GGA-PBEsol gives WPt$_6$Sn (space group P4/mmm) a calculated band gap of 0.0 eV. rev-vdW-DF2 predicts that GeSi$_4$ (space group I$\bar{4}$m2) has a calculated band gap of 0.5 eV. When Si0.8Ge0.2 (alloy, amorphous) is measured, the optical gap is 1.62 eV (film, hydrogenated (a-Si1-xGex:H), glow discharge). MS-B86bl gives LiScPb2O6 (space group R3) a calculated band gap of 1.3 eV. GAM predicts that Ir$_2$ZnAl (space group P4$_2$/mmc) has a calculated band gap of 0.0 eV. HSE06 gives ZrTi$_5$Ga$_2$O$_2$ (space group Amm2) a calculated band gap of 0.0 eV. evGW0@r2SCAN predicts that CrVO4-type aluminum phosphate has a calculated band gap of 8.8 eV. Experiment gives AlPO4 (phase not stated) an optical gap of 8.1 eV. rev-vdW-DF2 gives AlGaS$_2$Se (space group Cmc2$_1$) a calculated band gap of 2.1 eV. WC predicts that ramsdellite TiO2 (space group Pnma) (+2.4% uniaxial strain along [001], other dimensions held) has a calculated band gap of 2.5 eV. Experiment gives unstrained TiO2 (phase not stated) a band gap of 3.1 eV (298 K). GGA-PBEsol gives Sr$_2$MgCd$_3$Sb$_2$Bi$_2$ (space group Cm) a calculated band gap of 0.0 eV. LDA predicts that Hf$_6$CO$_2$ (space group P$\bar{3}$1m) has a calculated band gap of 0.0 eV. HSEsol gives Hg$_2$Zn$_4$SeTe$_5$ (space group P3m1) a calculated band gap of 0.4 eV. HSE06 predicts that TiCo$_6$Ge$_6$ (space group P6/mmm) (-1.5% uniaxial deformation along [0001]) has a calculated band gap of 0.0 eV.